Computed values

r²SCAN with HSE06 band edges run on polar orthorhombic ZrO2, Ru_{i} center (remark: further charges may be stable) finished: number of unpaired electrons in the +4 charge state = 2, number of unpaired electrons in the +3 charge state = 1, number of unpaired electrons in the +2 charge state = 0.00, number of unpaired electrons in the 0 charge state = 0.00, number of unpaired electrons in the -2 charge state = 0.00
DFT (r2SCAN) run on MoPt2-type VPt2 (space group #71), neutral v_{Pt} center, Pt-rich finished: defect formation enthalpy ΔHf = 2.1 eV
DFT (r2SCAN) run on La3Ni2Pt2Ge4 (space group Immm), neutral Pt vacancy, Pt-rich finished: defect formation enthalpy ΔHf = 2.0 eV
DFT (r2SCAN) run on MgZnSeS (space group R3m), neutral Mg vacancy, Mg-rich finished: defect formation enthalpy ΔHf = 6.0 eV
r²SCAN+rVV10 run on K4Ho3BiTe8 (space group R-3m), neutral K vacancy, site 3a at 0 0 0, K-rich finished: defect formation enthalpy ΔHf = 3.1 eV
DFT (r2SCAN) run on Ag1 Au2 (space group #71), dilute Cu impurity (remark: it replaces Ag) finished: enthalpy of solution at saturation = 0.22 eV, solute-induced volume change = -4.9 Å³ per solute atom
r²SCAN+rVV10 with HSE06 band edges run on Ba1 Ca1 P2 Zn1 (space group #36), La_{Ba} center, in the growth that favours it most finished: ΔHf (EF = E_VBM + Eg/2) = 0.34 eV
hybrid DFT (HSE06) run on sillimanite (Al2SiO5) (space group #62), O_{i} center finished: charge-state transition level (-1/-2) referenced to the VBM = 3.41 eV, charge-state transition level (-1/-2) under the CBM = 3.67 eV
hybrid DFT (HSE06) run on ordered Hf0.5Zr0.5O2 (space group #7), Ta_{Hf}–V_{Zr}, an ordered alloy (remark: Ta_Hf–v_Zr can rearrange into a lower defect) finished: metastable charge-state transition level (-1/-2) referenced to the VBM = 2.01 eV, metastable charge-state transition level (-1/-2) under the CBM = 3.57 eV, metastable charge-state transition level (-2/-3) referenced to the VBM = 1.58 eV, metastable charge-state transition level (-2/-3) under the CBM = 4.00 eV
DD-RSH-CAM run on phenacite-type Ge3N4, Ge_{i} center (remark: further charges may be stable) finished: charge-state transition level (+4/+3) referenced to the VBM = 0.02 eV, charge-state transition level (+4/+3) under the CBM = 4.40 eV, charge-state transition level (+3/+2) referenced to the VBM = 0.24 eV, charge-state transition level (+3/+2) under the CBM = 4.19 eV, charge-state transition level (+2/+1) referenced to the VBM = 2.67 eV, charge-state transition level (+2/+1) under the CBM = 1.75 eV
hybrid DFT (HSE06) run on Br2 Li5 N1 (space group #71), (100) slab, Br2 Li5 N1-terminated, with Br2 Li5 N1 beneath, from the bulk band edges finished: EA = 1.5 eV
hybrid DFT (HSE06) run on C-type Y2O3, Hf_{Y}–O_{i} finished: total magnetization for charge state q = +2 = 1 Bohr magnetons, total magnetization for charge state q = +1 = 0 Bohr magnetons, total magnetization for charge state q = -1 = 0 Bohr magnetons, total magnetization for charge state q = -2 = 1 Bohr magnetons
hybrid DFT (HSE06) run on K4ZnAs2 (space group R-3m), Zn vacancy finished: charge-state transition level (+2/+1) referenced to the VBM = 0.04 eV, charge-state transition level (+2/+1) under the CBM = 1.39 eV, charge-state transition level (+1/0) referenced to the VBM = 0.88 eV, charge-state transition level (+1/0) under the CBM = 0.55 eV
hybrid DFT (HSE06) run on O2 Ti1 (space group #136), diffusion of interstitial chromium, rutile, 3+ charge state, unpaired electrons: 3 (remark: By the program's test, r2SCAN's top is a crossing of two electronic states, and not a smooth saddle) finished: [0 0 1] migration barrier = 1.63 eV
DFT (r2SCAN) run on Ca2 Lu1 O6 Ru1 (space group #14), (010) slab, O-terminated, with O and Ca beneath finished: site-projected magnetic moment of the outermost Ru atoms = 1.37 Bohr magnetons
r²SCAN with HSE06 band edges run on Bi2O3 (space group P21/c), O vacancy, site 4e at 0.22 0.56 0.57 finished: zero-phonon energy for hole capture at a centre of charge 0 = 1.90 eV, dFC (hole capture, initial charge state 0) = 0.85 eV, average phonon energy ⟨ħω⟩ for hole trapping at a defect of charge 0 = 33 meV, Huang–Rhys factor S (lower bound, hole capture, q = 0) = 25.9, classical energy barrier for hole capture by multiphonon emission at charge 0 = 0.32 eV, luminescence band maximum for radiative capture of a hole by the defect with charge 0 = 1.04 eV
r²SCAN+rVV10 run on Pb6 S5 (space group #12), (010) slab, terminated by a half layer of Pb2S, with Pb2S and S beneath finished: outward displacement of the outermost S atoms relative to the slab centre = 0.01 angstrom, outward displacement of the outermost Pb atoms relative to the slab centre = -0.14 angstrom
DFT (r2SCAN) run on Ge3 Y2 (space group #71), (010) slab, Ge-terminated, with Y2Ge beneath finished: work function Φ = 4.2 eV
hybrid DFT (HSE06) run on orthorhombic perovskite SrSnO3 (space group #62), Cl_{O} center, site 4c at 0.49 0.25 0.57 (remark: further charges may be stable) finished: charge-state transition level (+1/0) referenced to the VBM = 3.51 eV, charge-state transition level (+1/0) under the CBM = 0.02 eV
r²SCAN+U+rVV10 run on Br5 Fe1 I1 (space group #15) finished: formation energy from the elements = -0.3 eV per atom
DFT (r2SCAN) run on Cu1 Ir2 O6 (space group #136), (101) slab, terminated by a half layer of Cu, with O beneath finished: outward displacement of the outermost Cu atoms relative to the slab centre = -0.53 angstrom
DFT (r2SCAN) run on In1 La1 Pd2 (space group #194), (10-12) slab, Pd-terminated, with LaPd beneath finished: work function Φ = 3.5 eV
hybrid DFT (HSE06) run on Ag1 F1 S1 Sr1 (space group #129), S_{F} center (remark: The perfect crystal gains by a distortion that a defect or a carrier set off in another calculation, so it is probably unstable at 0 K, and these numbers are for the undistorted form) finished: charge-state transition level (+1/-1) referenced to the VBM = 0.94 eV, charge-state transition level (+1/-1) under the CBM = 1.37 eV
r²SCAN with HSE06 band edges run on stillwellite-type LaGeBO5 (space group #144), F_{O} center, site 3a at 0.55 0.39 0.66 finished: charge-state transition level (+1/-1) referenced to the VBM = 3.29 eV, charge-state transition level (+1/-1) under the CBM = 2.80 eV
r²SCAN+rVV10 run on KAgSe (space group P4/nmm) finished: minimum Ag–Se interatomic distance = 2.79 angstrom, minimum K–Se interatomic distance = 3.29 angstrom
r²SCAN with HSE06 band edges run on Ba1 C2 Ca2 F2 O6 (space group #63), Nd_{Ca} center, in the growth that favours it most finished: ΔHf (EF = E_VBM + Eg/2) = 0.36 eV
r²SCAN+rVV10 run on Ca1 Cd1 Se4 Sn2 (space group #10) finished: DOS at the Fermi level (SOC included) = 0.008 per eV per atom
DFT (r2SCAN) run on Ca1 F1 S2 Sc1 (space group #129), (001) slab, S-terminated, with Sc beneath, from the bulk band edges finished: ionisation energy = 5.5 eV
r²SCAN+U run on O5 Ta1 W1 (space group #15), (11-2) slab, O-terminated, with O, O and Ta2W2O4 beneath, from the bulk band edges finished: EA = 5.2 eV
DFT (r2SCAN) run on Na2 Pt1 Se2 (space group #36), (010) slab, Se-terminated, with Na beneath, from the bulk band edges finished: ionisation energy = 4.8 eV
DFT (r2SCAN) run on Al10 Co2 Y1 (space group #63), (111) slab, YAl-terminated, with Al beneath and, on the other side, terminated by 2 Al, with Al beneath finished: average surface formation energy = 1.52 J m-2, mean surface stress (fxx + fyy)/2 (tension positive) = 1.9 N/m
r²SCAN with HSE06 band edges run on Ba1 La2 S5 Zn1 (space group #140), La_{Ba} center finished: charge-state transition level (+1/0) referenced to the VBM = 2.32 eV, charge-state transition level (+1/0) under the CBM = 0.02 eV